Computed values

Q: What does r²SCAN give for CaLaAu4Zn2 in P4/mmm?
A: The L* value is 88, the CIELAB a* is -2, the yellowness (b*) is 9 and the chroma (C*ab) is 9.